Calculated properties

Compound; Space group; Case; Theory; Isotropic hyperfine parameter A_iso of ¹⁴N [MHz]; Axial part b of the ¹⁴N hyperfine interaction (A∥ = a_iso + 2b) [MHz]; e²Qq/h (¹⁴N) [MHz]; Voronoi atomic spin population ρ [electrons]
wurtzite aluminum nitride; P6_3mc, #186; complex of a B atom occupying an Al lattice site and a B atom occupying an Al lattice site, charge +1, spin 1/2, about C1 symmetry, nucleus: N with 1 B at 1.60 Å and 2 Al at 1.94 to 1.96 Å, with the most spin; DD-PBE0 on HSE06 geometries; 27.4; 37.7; 4.92; 0.806